Simulation summary

BaGeMgS4 (P21/m) / r2SCAN+rVV10 / VBM-referenced center of mass of the occupied S 3p partial DOS -2.42 eV